First-principles data

crystal  space group  system  method  remark  result
Sm2NiPtO6  P21/c  temperature: 300, grain: 50, mass of: Sm, mass: 40.1  Boltzmann equation in r2SCAN+U, with Sm's mass set to 40.1  without scattering by spins  b-axis κ_L at room temperature (r2SCAN+U, phonon BTE, one element's mass altered) 7.08 W m⁻¹ K⁻¹; c-axis lattice thermal conductivity at room temperature from the Boltzmann transport equation in r2SCAN+U with the atomic mass of one element modified 6.26 W m⁻¹ K⁻¹; directionally averaged κ_L (300 K, 50 nm grains, r²SCAN+U phonon BTE, one element's mass modified) 4.32 W m⁻¹ K⁻¹
Na2SnCl6  Pnnm  -  DFT-HSE06  -  calculated energy gap 4.42 eV